First-principles data

formula	space group	case	experiment	functional	remark	result
YLuAg2Te4	P-3m1	(1,1) superlattice	-	DFT-PBEsol	-	shear modulus (Hill average) 22.68 GPa; Young's modulus (Hill average) 60.28 GPa; elastic constant C11 87.56 GPa; elastic constant C12 41.65 GPa; elastic constant C13 43.68 GPa; elastic constant C33 96.51 GPa
Sr3CaCuAgSb2	Pmm2	(1,1) superlattice	-	MACE-MPA-0 (machine-learned potential)	-	shear modulus (Hill average) 16.56 GPa; Young's modulus (Hill average) 42.27 GPa; highest zone-centre vibration of the computed cell 146.4 cm⁻¹; Poisson's ratio (Hill average) 0.276; longitudinal speed of sound in a polycrystal 3.285 km/s; transverse speed of sound in a polycrystal 1.828 km/s
PbSiGe6C2	Pmm2	(2,2) superlattice	-	DFT-r2SCAN	doubtful	density of states within about 0.4 eV of the Fermi level 0.197 states/eV per atom
β-CuCNS	R3m	-	a = 3.856, c = 16.453 Å (β, 3R, single crystal, X-ray diffraction); CuCNS (phase not stated): density = 2.8 g/cm³	DFT-HSE06	-	lattice constant a 3.891 Å; lattice constant c 16.42 Å; density 2.814 g/cm³; mean distance to the nearest neighbour 1.476 Å; mean distance from S to its nearest neighbour 1.664 Å
Cs2MoBr6	P-3m1	-	-	DFT-HSE06	-	largest spin moment on one atom 1.747 μB
Fe3AlSiGe	Pmma	(2,2) superlattice	-	TASK	-	density of states within about 0.4 eV of the Fermi level 0.562 states/eV per atom
CeCoGeH	P4/nmm	-	-	MACE-MPA-0 (machine-learned potential)	-	formation energy -0.66 eV/atom
RuSiTe4	P2_1/c	(1,1) superlattice	-	PET-OMat-S (machine-learned potential)	-	volume 24.9 Å³/atom